Simulation summary

Task: estimate the r2SCAN+rVV10 result for Mo3Ge(110) (Pm-3n)/ZrS3(001) (P21/m).
Answer: shortest distance across 2.36 Å and interface dipole -0.811 eV

Q: What does r2SCAN+rVV10 with HSE06 band edges give for a Ba3P4(110) (Fdd2)/MgO(100) (Fm-3m) heterostructure?
A: The valence offset (film less substrate) is 3.01 eV and the conduction offset (film less substrate) is -2.62 eV.

Q: What does r2SCAN+rVV10 with HSE06 band edges give for Fm-3m Pt(100) on Pm-3m RbHgF3(100) (remark: this method failed a lab check: a barrier's change between two metals on one substrate)?
A: The electron barrier is 0.848 eV and the hole barrier is 1.38 eV.

Task: estimate the r2SCAN+rVV10 result for Fd-3m MgAl2O4(111) on C2/c Nb2O5(100).
Answer: work of separation 2.70 J/m², shortest distance across 1.89 Å and interface dipole -3.79 eV

Task: estimate the r2SCAN+rVV10 with HSE06 band edges result for a GaAs(111)A (F-43m)/Bi2Se3(0001) (R-3m) heterostructure, coincidence cell 2.
Answer: valence offset (film less substrate) 1.08 eV and conduction offset (film less substrate) 2.16 eV

Q: What does r2SCAN+rVV10 with HSE06 band edges give for a film of Au(110) (Fm-3m) on InGaO3(11-20) (P63/mmc), coincidence cell 2 (remark: this method failed a lab check: a barrier's change between two metals on one substrate)?
A: The electron barrier is 0.705 eV and the hole barrier is 2.59 eV.

Q: What does r2SCAN+rVV10 with HSE06 band edges give for Fm-3m TiN(100) on Fm-3m KBr(100) (remark: this method failed a lab check: a barrier's change between two metals on one substrate)?
A: The electron barrier is 1.30 eV and the hole barrier is 4.22 eV.

Q: What does r2SCAN+rVV10 give for Sr3P4(010) (Fdd2)/Cu3AsS4(010) (Pmn21)?
A: The work of separation is 0.869 J/m², the shortest distance across is 2.18 Å and the interface dipole is -1.53 eV.

Q: What does r2SCAN+rVV10 give for I4/mcm W2B(101) on F-43m AlSb(110)?
A: The shortest distance across is 2.11 Å and the interface dipole is -0.00155 eV.

Q: What does r2SCAN+rVV10 with HSE06 band edges give for a SiC(110) (F-43m)/GeS(100) (Pnma) heterostructure?
A: The valence offset (film less substrate) is -1.48 eV and the conduction offset (film less substrate) is -0.943 eV.

Q: What does r²SCAN give for ordered W0.1875Mo0.8125 (Amm2)?
A: The shear modulus is 135 GPa and the Young's modulus is 350 GPa.

Task: estimate the r2SCAN+rVV10 result for Ta3B2(111) (P4/mbm)/Bi2GeO5(110) (Cmc21).
Answer: shortest distance across 1.90 Å and interface dipole 1.24 eV

Q: What does r2SCAN+rVV10 give for Sc2O3(100) (Ia-3)/SnO2(100) (P42/mnm)?
A: The work of separation is 1.34 J/m², the shortest distance across is 1.93 Å and the interface dipole is -0.496 eV.

Task: estimate the r2SCAN+rVV10 with HSE06 band edges result for a GaP(110) (F-43m)/CuRhO2(10-14) (R-3m) heterostructure.
Answer: valence offset (film less substrate) 0.507 eV and conduction offset (film less substrate) 0.428 eV

Q: What does r2SCAN+rVV10 give for the Ir(111)/Al2O3(01−12) (corundum type) interface (remark: this method failed a lab check: a work of adhesion's change between two substrates)?
A: The work of separation is 1.38 J/m², the work of adhesion (at most twice the metal's surface energy) is 1.38 J/m² and the contact angle is 122 degrees.

Q: What does r2SCAN+rVV10 give for AuSn4(110) (Ccce)/SiC2N4(100) (Pn-3m), coincidence cell 2?
A: The shortest distance across is 2.24 Å.

Task: estimate the r2SCAN+rVV10 result for P21/m TiS3(001) on Fm-3m TmN(100).
Answer: work of separation 0.714 J/m², shortest distance across 3.04 Å and interface dipole 1.26 eV

Task: estimate the r2SCAN+rVV10 result for YZn(110) (Pm-3m)/Ca3SnO(110) (Pm-3m).
Answer: shortest distance across 3.11 Å and interface dipole 1.36 eV

Q: What does r²SCAN give for the (001) surface of BaIrGa6 (P4/mmm)?
A: The surface energy is 1.06 J/m².

Task: estimate the r2SCAN+rVV10 result for Co2Si(100) (Pnma)/PbTi3O7(101) (P21/m).
Answer: shortest distance across 1.70 Å and interface dipole -0.00211 eV

Q: What does r2SCAN+rVV10 give for HfH2(101) (I4/mmm)/Ca3VN3(010) (Cmcm)?
A: The shortest distance across is 2.18 Å and the interface dipole is 2.41 eV.

Task: estimate the r2SCAN+rVV10 result for NaInSe2(11-20) (R-3m)/CuInSe2(110) (I-42d), coincidence cell 2.
Answer: work of separation 0.846 J/m², shortest distance across 2.48 Å and interface dipole -0.603 eV

Q: What does r2SCAN+rVV10 give for Ti3O(0001) (P-31c)/HfTe2(0001) (P-3m1)?
A: The work of separation is 1.74 J/m², the shortest distance across is 2.66 Å and the contact potential is -0.308 eV.

Task: estimate the r2SCAN+rVV10 with HSE06 band edges result for a Li2CN2(101) (I4/mmm)/BaTiO3(110) (P4mm) heterostructure.
Answer: valence offset (film less substrate) 0.949 eV and conduction offset (film less substrate) 2.58 eV

Task: estimate the a dielectric-dependent hybrid+SOC result for β-Al0.5In0.25Ga1.25O3/β-Al0.5In0.5GaO3 on β-In0.25Ga1.75O3(010).
Answer: electron barrier from the first layer into the second -0.270 eV, calculated first layer's gap 5.07 eV and calculated second layer's gap 4.69 eV

Q: What does r2SCAN+rVV10 give for SrY2O4(001) (Pnma)/Si(111) (Fd-3m)?
A: The shortest distance across is 1.74 Å.

Q: What does r2SCAN+rVV10 give for 1L-W0.75Mo0.25S2/1L-PtTeS?
A: The binding energy is 16.6 meV/Å², the spacing is 3.32 Å and the interface dipole is -0.135 eV.

Task: estimate the r²SCAN result for the HfSi2/Cd2SeTe(110) interface.
Answer: interface energy 0.566 J/m²

Q: What does r2SCAN+rVV10 with HSE06 band edges give for a KCl(110) (Fm-3m)/YPO4(100) (I41/amd) heterostructure?
A: The valence offset (film less substrate) is -0.239 eV and the conduction offset (film less substrate) is -1.52 eV.

Task: estimate the r2SCAN+rVV10 result for BaTiO3(010) (Amm2)/SrTiO3(110) (Pm-3m), coincidence cell 2.
Answer: work of separation 2.99 J/m², shortest distance across 2.01 Å and interface dipole -0.180 eV

Q: What does r2SCAN+rVV10 with HSE06 band edges give for a Sc2Se3(001) (Fddd)/Si(110) (Fd-3m) heterostructure, coincidence cell 2?
A: The valence offset (film less substrate) is -0.714 eV and the conduction offset (film less substrate) is -0.580 eV.

Task: estimate the r2SCAN+rVV10 result for ThOS(001) (P4/nmm)/CuInSe2(110) (I-42d).
Answer: work of separation 0.656 J/m², shortest distance across 2.27 Å and interface dipole -0.0911 eV